HfSi5C6 (P3m1)
functional: r²SCAN
volume: 11.2 Å³ per atom

BiSbTe2 (P3m1), +2.4% uniaxial strain along [1-100]
functional: LDA
volume: 33.0 Å³ per atom

ZrHf3Si4S4 (I4mm), (100) in-plane biaxial strain of +1.6%
functional: PBE
volume: 17.3 Å³ per atom

Pb2Ag2ZrCa (P-62m), at 6 GPa
functional: r²SCAN
volume: 22.1 Å³ per atom